Computed values

## Al<sub>2</sub>Co<sub>3</sub>W [P4/mmm, no. 123], -0.75% biaxial strain parallel to (001)
EAM (force field) results
remark: doubtful: it relaxed to a cell whose proportions differ from the given one's by over 8%
strain energy per atom: 0.215 meV atom⁻¹
half-trace of the in-plane stress tensor (compression negative): -0.344 GPa

## ordered ZnS<sub>0.5</sub>Se<sub>0.5</sub> [P3m1, no. 156], +0.5% biaxial strain parallel to (0001)
PET-OMAD-S (machine-learned potential) results
strain energy per atom: 0.456 meV atom⁻¹
half-trace of the in-plane stress tensor (compression negative): 0.703 GPa

## stannite Cu<sub>2</sub>HgSe<sub>4</sub>Sn, under uniaxial strain of +1.5% in the [110] direction
N12 results
strain energy per atom: 0.949 meV atom⁻¹
uniaxial stress (+ tensile, − compressive): 0.909 GPa

## ordered PbS<sub>0.4</sub>Se<sub>0.6</sub> [I4/mmm, no. 139], biaxially strained by +3% in the (001) plane, cell otherwise fixed
PET-OMAD-S (machine-learned potential) results
strain energy per atom: 19.10 meV atom⁻¹
half-trace of the in-plane stress tensor (compression negative): 3.444 GPa

## S<sub>4</sub>Te<sub>3</sub>Y<sub>4</sub> [C2/m, no. 12], sheared by +3.6% between the [100] and [010] axes
DFT-r2SCAN results
strain energy per atom: 2.701 meV atom⁻¹
shear stress τ: 0.857 GPa

## SrCaN4 [C2], -1% uniaxial strain along [010]
MACE-MPA-0 (machine-learned potential) results
strain energy per atom: 0.220 meV atom⁻¹
uniaxial stress (+ tensile, − compressive): -0.468 GPa

## Ruddlesden-Popper Ba<sub>2</sub>O<sub>4</sub>Zr, -1.5% biaxial strain parallel to (001)
DFT-r2SCAN results
strain energy per atom: 5.958 meV atom⁻¹
half-trace of the in-plane stress tensor (compression negative): -3.881 GPa

## 2H-tungsten disulfide, sheared by +2.25% between the [0001] and [1-100] axes
optB88-vdW results
strain energy per atom: 0.424 meV atom⁻¹
shear stress τ: 0.324 GPa

## ferroelectric lithium tantalate [R3c, no. 161], +1.5% biaxial strain parallel to (0001)
DFT-PBEsol results
strain energy per atom: 2.913 meV atom⁻¹
half-trace of the in-plane stress tensor (compression negative): 3.317 GPa

## As<sub>3</sub>Ga<sub>5</sub>InSb<sub>3</sub> [P3m1, no. 156], biaxially strained by +2.4% in the (0001) plane, cell otherwise fixed
DFT-r2SCAN results
remark: doubtful: two programs disagree under PBEsol
strain energy per atom: 13.11 meV atom⁻¹

## PdFeOTe [P4/nmm], -0.5% uniaxial strain along [110]
MACE-MPA-0 (machine-learned potential) results
strain energy per atom: 0.267 meV atom⁻¹
uniaxial stress (+ tensile, − compressive): -0.964 GPa

## Ga<sub>3</sub>PSb<sub>2</sub> [P3m1, no. 156], sheared by +4.5% between the [0001] and [11-20] axes
PET-OMat-S (machine-learned potential) results
strain energy per atom: 4.430 meV atom⁻¹
shear stress τ: 1.199 GPa

## cubic indium nitride, -1.2% biaxial strain parallel to (001)
DFT (LDA) results
strain energy per atom: 2.019 meV atom⁻¹
half-trace of the in-plane stress tensor (compression negative): -1.747 GPa

## AsCaCdH [P6<sub>3</sub>mc, no. 186], under uniaxial strain of +1.5% in the [11-20] direction
DFT-PBEsol results
strain energy per atom: 1.144 meV atom⁻¹
uniaxial stress (+ tensile, − compressive): 1.250 GPa

## PbSnTe<sub>2</sub> [R3m, no. 160], under uniaxial strain of +1.2% in the [1-100] direction
DFT-r2SCAN results
strain energy per atom: 0.573 meV atom⁻¹
uniaxial stress (+ tensile, − compressive): 0.433 GPa

## Cu2ZnSiS2Te2 [C2], +1.5% biaxial strain in the (001) plane
DFT-r2SCAN results
strain energy per atom: 3.212 meV atom⁻¹
half-trace of the in-plane stress tensor (compression negative): 1.546 GPa